Compound  Symmetry  System  measured  Method  Remark  Result
h-BN  P63/mmc  ε_biax = -1% in the (0001) plane  -  rev-vdW-DF2  -  lowest optical phonon frequency at Γ (imaginary shown as negative) 34.26 1/cm
orthorhombic In2GaP3  Imm2  uniaxially strained by +1.6% along [010]  -  PBEsol+D3  -  electron effective mass 0.07 mₑ
Y2Zr2O7  Fd-3m  -2.4% biaxial strain in the (001) plane, other dimensions held  -  PBE0@PBE  -  computed smallest valence-to-conduction band gap at the same k-point 5.182 eV
rhombohedral Mg2TiGeO6  R3  ε_biax = -3% in the (0001) plane  -  DFT (LDA)  -  volume 9 A^3/atom
monoclinic Ru3Ga4  C2/m  ε_biax = +0.5% in the (100) plane  -  revPBE  -  electronic density of states near the Fermi level (within about 0.2 eV) 0.751 states/eV per atom
rhombohedral Cs2TeBr3I3  R3m  -  -  SevenNet-l3i5 (machine-learned potential)  -  ΔH_f -1.1 eV per atom
orthorhombic K2PdO2  Immm  -  -  DFT-PBEsol  -  lowest optical phonon frequency at Γ (imaginary shown as negative) 98.48 1/cm; average ε_∞ 4.288; long-wavelength index of refraction (isotropic average) 2.071
tetragonal Sr2NbSnO6  I4/m  -  -  optB88-vdW  -  volume 14 A^3/atom
rhombohedral Ga6InN7  R-3m  -  -  PET-OMat-S (machine-learned potential)  -  Hill-averaged shear modulus G_H 119.3 GPa; E_VRH 296.0 GPa; elastic stiffness coefficient c11 383.1 GPa; elastic stiffness coefficient c12 118.1 GPa; elastic stiffness coefficient c13 69.19 GPa; elastic stiffness coefficient c33 429.9 GPa
tetragonal InGaAl2Sb4  P-4m2  -  -  DFT-PBE  -  lowest optical phonon frequency at Γ (imaginary shown as negative) 41.12 1/cm
tetragonal BaCaMn2Bi4  P4mm  ε_biax = +2% in the (100) plane  -  WC  not the ground state  spin polarization near E_F -19.74 %; maximum local spin moment 3.770 Bohr magnetons
trigonal InGe2SbTe5  P3m1  -  -  HSE03  -  computed energy band gap 0.4 eV
monoclinic NbS2Cl2  C2/m  uniaxially strained by -3.6% along [001]  -  WC  doubtful  electron effective mass 0.98 mₑ
Hf3Al3C5  P63/mmc  +0.5% biaxial strain in the (0001) plane  -  DFT-r2SCAN  -  electronic density of states near the Fermi level (within about 0.4 eV) 0.076 states/eV per atom
Y3Se4  -  sheet  -  PET-MAD-S 1.6 (machine-learned potential)  -  ΔH_f -2.1 eV per atom
Zr5SnN6  C2/m  -  -  PET-OMat-S (machine-learned potential)  -  bulk modulus B_0 189 GPa
Au3AgSn4  R3  -  -  DFT-r2SCAN  -  electronic density of states near the Fermi level (within about 0.2 eV) 0.437 states/eV per atom
t-LaNbO4  -  ε_biax = +0.5% in the (001) plane  -  PET-MAD-S 1.6+D3(BJ) (machine-learned potential)  -  E_strain 0.496 meV/atom; avg. in-plane stress (+ = tension) 1.155 GPa
rhombohedral Sc2Bi2Se3  R-3m  -  -  PBE+D3(BJ)  -  ΔH_f -0.5 eV per atom
rhombohedral AlInO3  R3c  ε_biax = +0.8% in the (0001) plane  -  DFT-PBEsol  -  ε_⊥ (normal to the (0001) plane) -0.580 %
tetragonal La2FeCoSi2  P-4m2  -  -  DFT (LDA)  doubtful: it includes the strain energy of another functional's geometry  ΔH_f -0.6 eV per atom
spinel HgCr2S4  -  uniaxially strained by -1% along [001]  unstrained HgCr2S4 (Fd-3m): ordered moment 2.71 μB (for Cr, 4.2 K)  DFT-PBEsol  -  electronic density of states near the Fermi level (within about 0.4 eV) 0.092 states/eV per atom; spin polarization near E_F 39.80 %; maximum local spin moment 2.652 Bohr magnetons; E_strain 0.356 meV/atom; uniaxial normal stress (compression negative) -0.601 GPa
rhombohedral Mg3Zn2O5  R-3m  -  -  rigid-ion Morse (force field)  -  volume 9 A^3/atom
trigonal InGa3Al2Sb6  P3m1  -  -  DFT-r2SCAN  doubtful: the gap is so narrow that the bands may be inverted  m_h* (harmonic average over directions) 0.093 mₑ
PtS2  -  sheet  -  PET-OMAD-S (machine-learned potential)  without LO-TO splitting  highest phonon wavenumber at q = 0 (without LO–TO splitting) 329 1/cm
hexagonal SrMnSi3O9  P-6c2  -  -  PBE+U  -  volume 13 A^3/atom
monoclinic Co2Al9  P21/c  -  formation enthalpy -330 kJ/mol  SevenNet-0 (machine-learned potential)  -  ΔH_f -0.4 eV per atom
tetragonal BaPbHf2O6  P4/mmm  at 10 GPa  -  DFT-r2SCAN  -  cell length a 4.074 Å; length of lattice vector c 8.143 Å; volumetric mass density 9.799 g/cm^3; average nearest-neighbor distance ⟨d_NN⟩ 2.200 Å; Pb-site bond length averaged over the 12 nearest neighbours 2.873 Å
monoclinic InGa3Al2P6  Cm  -  -  PET-OMAD-S (machine-learned potential)  without LO-TO splitting  highest phonon wavenumber at q = 0 (without LO–TO splitting) 432 1/cm
Si  Ia-3  at 3 GPa  Si (diamond, Fd-3m) at ambient pressure: highest zone-centre phonon 521 cm⁻¹ (Raman scattering)  WC  without LO-TO splitting  highest phonon wavenumber at q = 0 (without LO–TO splitting) 481 1/cm
monoclinic BiSbSeTe2  Cm  -  -  PET-OMat-S+D3(BJ) (machine-learned potential)  -  volume 31 A^3/atom
Ge7Si3  R3m  at 2 GPa  -  DFT-PBEsol  -  m_h* (harmonic average over directions) 0.087 mₑ